Calculated properties

Task: estimate the r2SCAN+rVV10 result for Ti(0001) on Nb2C(0001) (anti-CdI2 structure).
Answer: spacing 2.44 Å

Task: estimate the r2SCAN with HSE06 band edges result for a VGe2 contact to 4H-SiC (000-1) (remark: this method failed its lab check).
Answer: electron barrier 1.95 eV and hole barrier 1.19 eV

Q: What does r2SCAN+rVV10 with HSE06 band edges give for a t-HfO2 (101)/tetragonal La2O2Te (101) heterostructure?
A: The valence offset (film less substrate) is -4.23 eV and the conduction offset (film less substrate) is -0.55 eV.

Task: estimate the r2SCAN+rVV10 result for Pm-3m ZrRu(100) on Fm-3m Cs2SnCl6(100).
Answer: shortest distance across 2.63 Å and interface dipole 0.61 eV

Q: What does dielectric-dependent PBE0 give for the amorphous B0.6Si0.4O1.24N0.31/4H-SiC insulator-semiconductor interface (remark: a learned potential made the glass)?
A: The calculated insulator gap is 8.256 eV.

Task: estimate the r2SCAN+rVV10 result for GaSe (0001) (P63/mmc) grown on trigonal AlPO4 (0001).
Answer: work of separation 0.32 J/m², shortest distance across 2.73 Å and interface dipole -0.84 eV

Q: What does r2SCAN+rVV10 give for rhombohedral Ba3As2O8 (01-12) grown on tetragonal ZnF2 (100)?
A: The work of separation is 1.08 J/m², the shortest distance across is 1.91 Å and the interface dipole is -1.56 eV.

Task: estimate the r2SCAN+rVV10 with HSE06 band edges result for tetragonal SrNb4O6 (001)/tetragonal InGaAs2 (001) [zincblende (100)] (remark: this method failed a lab check: a barrier's change between two metals on one substrate).
Answer: electron barrier -0.30 eV and hole barrier 0.86 eV

Q: What does DFT-r2SCAN give for crystalline AuW on an amorphous HfO2 substrate, with 2 interfacial O atoms per nm² (remark: a learned potential made the glass)?
A: The work function of the parted electrode is 5.566 eV and the unrelaxed work of separation is 3.094 J/m².

Task: estimate the r2SCAN+rVV10 result for Pm-3m NiAl(110) on Fm-3m PbS(100) (remark: this method failed a lab check: work of separation).
Answer: work of separation 1.13 J/m²

Q: What does dielectric-dependent PBE0 give for amorphous Ti0.8Ho0.2O1.16N0.5 on 4H-SiC (remark: a learned potential made the glass; 4f levels left out)?
A: The calculated insulator gap is 3.366 eV.

Task: estimate the r2SCAN+rVV10 result for hexagonal WC (11-20) grown on orthorhombic Si2N2O (100) (remark: this method failed a lab check: work of separation).
Answer: work of separation 2.84 J/m²

Task: estimate the DFT-r2SCAN result for TaTi on an amorphous Al2O3 substrate (remark: a learned potential made the glass).
Answer: work function of the parted electrode 3.558 eV and unrelaxed work of separation 3.443 J/m²

Task: estimate the DFT-r2SCAN result for an YB12 contact to 4H-SiC (000-1).
Answer: interface energy 1.53 J/m²

Q: What does DFT-r2SCAN give for an interstitial sodium impurity at the film-substrate interface of Si0.75Ge0.25 on Si(110) (0.6 x 10^14 cm^-2) (remark: the alloy is an ordered stand-in)?
A: The segregation energy (from the interior of Si) is -0.17 eV and the segregation energy (from the interior of Si0.75Ge0.25) is 0.02 eV.

Task: estimate the r2SCAN+rVV10 result for cubic PbTiO3 (110) grown on orthorhombic LaGaO3 (100).
Answer: work of separation 2.93 J/m², shortest distance across 1.91 Å and interface dipole -0.03 eV

Q: What does r2SCAN+rVV10 with HSE06 band edges give for a W (100) contact to ML MoSi2N4 (remark: this method failed a lab check: a barrier's change between two contacts, against spectra)?
A: The electron barrier is -0.005 eV and the hole barrier is 2.382 eV.

Q: What does a dielectric-dependent hybrid with spin–orbit coupling give for the β-Ga2O3/β-(Al0.375Ga0.625)2O3 heterojunction, pseudomorphic on β-Al0.75In0.25GaO3(001)?
A: The electron barrier from the first layer into the second is 0.632 eV, the calculated first layer's gap is 5.039 eV and the calculated second layer's gap is 5.711 eV.

Task: estimate the r2SCAN+rVV10 with HSE06 band edges result for a grossite CaAl4O7 (110)/monoclinic ZrO2 (110) heterostructure.
Answer: valence offset (film less substrate) -0.10 eV and conduction offset (film less substrate) 0.58 eV

Task: estimate the r2SCAN+rVV10 result for apatite Ca5P3O12F (11-20) grown on trigonal La2O2S (0001).
Answer: work of separation 0.74 J/m², shortest distance across 2.15 Å and interface dipole -0.70 eV

Task: estimate the r2SCAN+rVV10 result for a Co (0001)/HfO2 (101) (tetragonal zirconia type) stack (remark: this method failed a lab check: a work of adhesion's change between two substrates).
Answer: work of separation 1.30 J/m², work of adhesion (at most twice the metal's surface energy) 1.30 J/m² and contact angle 119 degrees

Task: estimate the r2SCAN with HSE06 band edges result for crystalline Ta3TiN4 on amorphous ZrO2 (remark: a learned potential made the glass; doubtful).
Answer: hole barrier 3.383 eV

Task: estimate the r2SCAN+rVV10 result for P63/m Si3N4(10-10) on P63/mmc Ti(0001), which rearranged (remark: an idealized interface; this method failed its lab check).
Answer: inverse interface capacitance with relaxed ions -1.1 m²/F and added equivalent oxide thickness with relaxed ions -0.4 Å

Task: estimate the r2SCAN+rVV10 result for tetragonal Zr3GeO8 (001) grown on SiO2 (110) (I-42d).
Answer: shortest distance across 1.68 Å

Q: What does r2SCAN with HSE06 band edges give for Ni2B on In2AsP(001) (remark: this method failed its lab check)?
A: The electron barrier is 0.11 eV and the hole barrier is 0.64 eV.

Q: What does DFT-r2SCAN give for Pd3B on InGaAs2(110)?
A: The interface energy is 0.40 J/m².

Task: estimate the r2SCAN with HSE06 band edges result for an Er contact to InGaAs2 (001) (remark: this method failed a lab check: a barrier's change between two contacts on one III–V crystal; this method failed a lab check: a barrier's change between two nitrides or other such compounds on Si or Ge; 4f levels left out).
Answer: electron barrier -0.41 eV and hole barrier 0.93 eV

Task: estimate the HSE06 with spin–orbit coupling result for the Ge/InAlAs (12.5% In) heterojunction, pseudomorphic on Ge(110).
Answer: hole barrier from the first layer into the second 1.057 eV, calculated first layer's gap 0.716 eV and calculated second layer's gap 1.811 eV

Task: estimate the r2SCAN+rVV10 result for Fm-3m Co2FeAl(100) on P4/nmm LaCuOS(001).
Answer: shortest distance across 2.38 Å and interface dipole 0.43 eV

Q: What does r2SCAN+rVV10 with HSE06 band edges give for Ir(001) on Si3N4(0001) (α-silicon nitride structure)?
A: The electron barrier is 4.22 eV.

Task: estimate the DFT-HSE06 result for a tetragonal CdSnP2 (101)/tetragonal AgInS2 (101) heterostructure, coincidence cell 2 (remark: this method missed its lab check).
Answer: valence offset (film less substrate) 0.45 eV and conduction offset (film less substrate) 0.20 eV

Q: What does r2SCAN+rVV10 with HSE06 band edges give for a trigonal MgBe2N2 (10-11)/monoclinic La2SiO5 (10-1) heterostructure?
A: The valence offset (film less substrate) is 2.36 eV and the conduction offset (film less substrate) is 1.54 eV.